Computed values

Within HISS, La on Hf's site in monoclinic HfO2 [P21/c] (net spin 2 μB at charge +1 and 1 μB at charge 0) (remark: the same atoms are lower as another defect; such values missed their lab check) is found to have a vertical emission energy if radiative (electron capture at charge +1) of 4.37 eV.